## In5 N2 P2 Sb1(100) slab (I-4m2, #119), thickness t = 3.9 Å
PBEsol results
avg. NN distance r_NN: 2.266 Å
slab thickness between the outermost nuclei: 8.378 Å
minimum interatomic distance: 2.036 Å

## ordered Ti2Ge0.5Si0.5(101) slab (P4/mcc, #124), thickness t = 7.7 Å
r2SCAN results
avg. NN distance r_NN: 2.586 Å
slab thickness between the outermost nuclei: 6.338 Å
minimum interatomic distance: 2.501 Å

## Co1 Ga4 La1 Rh2(11-20) slab (R-3m, #166), thickness t = 10.4 Å
r2SCAN results
avg. NN distance r_NN: 2.537 Å
slab thickness between the outermost nuclei: 8.664 Å
minimum interatomic distance: 2.352 Å

## Sc1 Te3 (Cmcm, #63), 2D sheet, layer count 2
r²SCAN+D3(BJ) results
avg. NN distance r_NN: 3.000 Å
vertical distance between the top and bottom atoms: 21.09 Å
mean interlayer distance: 12.42 Å